{"formula": "θ-Al₂O₃", "case": "Hᵢ diffusion, path: the lowest for long-range travel along one line, charge +1", "xc": "r2SCAN", "remark": "not checked against measurements", "migration barrier [eV]": 0.31, "migration volume (positive if pressure raises the barrier) [Å³]": -1.8, "slope of the migration barrier with tensile biaxial strain in the (001) plane [meV/%]": 40, "slope of the migration barrier with tensile strain under uniaxial stress along [100] [meV/%]": 20}
{"formula": "SiO2 on Si(111)", "case": "O atom (bonded to 2 Si at 1.60 to 1.65 Å with an angle of 151°; 3.9 Å from the defect's centre; 0.9 Å into the amorphous SiO2 from the interface) at a Si dangling bond (backed by three Si, a centre of the Pb family) (charge 0; spin moment 1 μB; 0.8 Å into the Si from the interface) in a stack", "xc": "HSE06 ΔSCF", "remark": "atoms' shifts narrowly missed their lab check; one small model of the interface; the mean of any spin-split line", "core-level O 1s binding-energy shift (relative to the same atom without the defect) [eV]": -0.01}
{"formula": "OH-terminated amorphous HfO₂ (6.7 OH nm⁻²)", "case": "reaction O-H* + HfCp2Cl2 → O-Hf(C5H5)Cl2* + CpH (HfCp2Cl2 = dichlorobis(cyclopentadienyl)hafnium), lateral cell area 1.19 nm², under 10 Pa of gas", "xc": "transition-state theory on r²SCAN+rVV10", "remark": "this method missed its lab check on sticking probabilities; one patch of a glass that a learned potential made; with estimated vibrations", "log10 of the net rate per site in s⁻¹, ignoring competing reactions (150 °C)": 3.7, "log10 of the net rate per site in s⁻¹, ignoring competing reactions (250 °C)": 3.6, "log10 of the net rate per site in s⁻¹, ignoring competing reactions (350 °C)": 2.8, "log10 of the net rate per site in s⁻¹, ignoring competing reactions (450 °C)": 2.1}
{"formula": "adsorbate-free Ru(0001)", "case": "C atom (bonded to N and 2 C, and to Ru of the surface; C-N 1.38 Å, C-C 1.42 to 1.46 Å, C-surface Ru 2.19 Å) of intact adsorbed benzotriazole, adsorbed at a surface density of 0.99 × 10¹⁴ per cm²", "xc": "r²SCAN ΔSCF on r²SCAN+rVV10 geometries", "remark": "not checked against measurements", "core-level C 1s binding-energy shift (relative to C bonded to N and 2 C in gaseous benzotriazole, 1.38, 1.40 and 1.41 Å from its heavy neighbours, after adding the adsorbate-free surface's work function) [eV]": -0.77, "initial-state part of the C 1s shift (relative to C bonded to N and 2 C in gaseous benzotriazole, 1.38, 1.40 and 1.41 Å from its heavy neighbours, after adding the adsorbate-free surface's work function) [eV]": 2.06, "final-state (screening) part of the C 1s shift (relative to C bonded to N and 2 C in gaseous benzotriazole, 1.38, 1.40 and 1.41 Å from its heavy neighbours, after adding the adsorbate-free surface's work function) [eV]": -2.83}
{"formula": "a-InGaZnO₄ (cooling rate 3 K/ps)", "case": "metal with a share of the trapped electrons at an O vacancy holding one H (charge -1; with two electrons trapped on metals)", "xc": "HSE06 ΔSCF on r²SCAN geometries", "remark": "not checked against measurements; a learned potential made the glass; some sites may ionize in a larger cell; some sites include a lasting rearrangement of the glass; most sites are probably less stable than at charge +1", "scatter (1σ) of the core-level In 3d binding-energy shift (over 16 sites where that is In) [eV]": 0.20}
{"formula": "gas-phase reaction between SiH₂Cl₂ and SiCl₂ yielding the insertion product SiHCl₂SiHCl₂", "xc": "ωB97M-V//ωB97X-D3(BJ)", "reaction enthalpy at 298 K [kJ/mol]": -120.3, "Gibbs energy of reaction at 100 °C and 1 bar [kJ/mol]": -57.0, "Gibbs energy of reaction at 200 °C and 1 bar [kJ/mol]": -39.3, "Gibbs energy of reaction at 300 °C and 1 bar [kJ/mol]": -21.6, "Gibbs energy of reaction at 400 °C and 1 bar [kJ/mol]": -4.0}
{"formula": "α-quartz SiO2", "sg": "P3221", "case": "C on O's site, charge -2, C1 symmetry, atom: the defect's C, with 3 Si as neighbours", "xc": "r2SCAN", "single-atom (Einstein) wavenumber (stiffest axis, with all other atoms held) [cm-1]": 1026, "single-atom (Einstein) wavenumber (middle axis, with all other atoms held) [cm-1]": 945, "single-atom (Einstein) wavenumber (softest axis, with all other atoms held) [cm-1]": 403}
{"formula": "gas-phase reaction WO2F2 + H2 → WO2HF + HF", "xc": "r²SCAN-D4//PBE0-D3(BJ)", "remark": "not checked against measurements", "reaction enthalpy at 298 K [kJ/mol]": 132.1}
{"formula": "reaction TiCpCl3* + H* → TiCl3* + CpH* on Si-terminated C49-TiSi2(021) (axes a < c < b)", "xc": "optB88-vdW//rev-vdW-DF2", "remark": "this method puts whole depositions too far uphill; the surface itself rearranges", "reaction energy (each species adsorbed separately) [eV]": -0.57}
{"formula": "gas-phase electron-impact dissociative ionization TiCl₃I + e⁻ → Cl⁺ + TiCl₂I + 2e⁻", "xc": "ωB97M-V//ωB97X-D3(BJ)", "remark": "not checked against measurements", "thermochemical threshold energy at 0 K [eV]": 16.59}
{"formula": "wurtzite ZnO", "case": "V_Zn–V_O center, charge +1, spin 1/2, about C1 symmetry, nucleus: O with 3 Zn at 1.88 to 1.90 Å, 3.48 Å from the atom with the most spin", "xc": "PBEsol on HSE06 geometries", "isotropic ¹⁷O hyperfine coupling a [MHz]": -2.50, "axial ¹⁷O hyperfine coupling b (A∥ = a + 2b) [MHz]": -6.07, "quadrupole coupling eQVzz/h of ¹⁷O [MHz]": 3.59, "net spin on the atom (in its Voronoi cell) [electrons]": 0.039}
{"formula": "a free-standing (110) film of 2 cation layers cut from tetragonal (P42/nmc) Hf0.5Zr0.5O2", "case": "indexed on a 3.6 × 3.6 × 5.2 Å cell, Hf and Zr in alternate planes, bare, held to its symmetry", "xc": "PBEsol on r²SCAN+rVV10 geometries", "remark": "not checked against measurements", "energy of the crystal that it was cut from relative to the bulk monoclinic (P21/c) phase [meV per cation]": 106.6}
{"formula": "diamond cubic Si", "sg": "Fd3̄m", "case": "V_Si–Te_Si center, spin-1/2 center with charge +1, near-Cs symmetry", "xc": "HSE06", "net spin on all the Si atoms [electrons]": 0.99, "net spin on all the Te atoms [electrons]": 0.01}
{"formula": "H2O adsorbed on bare Ir(111)", "case": "coverage 0.98 per nm², intact", "xc": "RPBE", "remark": "the same calculation in r2SCAN+rVV10 missed its lab check", "adsorption energy (negative if bound) [eV]": -0.10}
{"formula": "reaction Co(tmeda)Cl2* → Co(tmeda)Cl* + Cl* on Co/Si-terminated CoSi(100)", "case": "tmeda: tetramethylethylenediamine", "xc": "r²SCAN+rVV10//rev-vdW-DF2", "remark": "the same calculation in rev-vdW-DF2 missed its lab check; the energy of spin polarization is rev-vdW-DF2's; the slab's lower magnetic state isn't used; the top lies below the separated reactants or products", "activation barrier from the adsorbed reactant [eV]": 0.18}
{"formula": "orthorhombic HfSi₂", "sg": "Cmcm", "case": "C_Si, Si 4c site with nearest-neighbor Si at 2.39 Å", "xc": "PBEsol + defect scattering theory", "remark": "not checked against measurements", "residual resistivity in the dilute limit (averaged over directions) [μΩ cm per at.%]": 6.98}